rocksalt VC (-2% biaxial strain in the (001) plane) was studied in GFN1-xTB (tight binding) (remark: without LO-TO splitting), where its highest zone-center phonon frequency equals 492 cm-1.
alpha-CsPbBr3 was studied in DFT (PBEsol) (remark: without LO-TO splitting), where its highest zone-center phonon frequency equals 94 cm-1.
W6NiZn (Pm-3, no. 200) was studied in PET-OMat-S (machine-learned potential) (remark: without LO-TO splitting), where its highest zone-center phonon frequency equals 245 cm-1.
NiAuZn2Ge2 (R3m, no. 160) was studied in PET-OMat-S (machine-learned potential) (remark: without LO-TO splitting), where its highest zone-center phonon frequency equals 250 cm-1.
Within DFT (LDA), alpha-SnO (P4/nmm) (-2% biaxial strain in the (001) plane) (remark: without LO-TO splitting) is found to have a highest zone-center phonon frequency of 508 cm-1.
ZrWC2 (P-6m2, no. 187) was studied in PET-OMat-S (machine-learned potential) (remark: without LO-TO splitting), where its highest zone-center phonon frequency equals 683 cm-1.
Bi2RuAlO6 (R-3, no. 148) was studied in MACE-MPA-0 (machine-learned potential) (remark: without LO-TO splitting), where its highest zone-center phonon frequency equals 578 cm-1.
Within SevenNet-l3i5 (machine-learned potential), Mn2FeCo (P4/mmm, no. 123) (remark: doubtful: it relaxed to a cell whose proportions differ from the given one's by over 8%; without LO-TO splitting) is found to have a highest zone-center phonon frequency of 275 cm-1.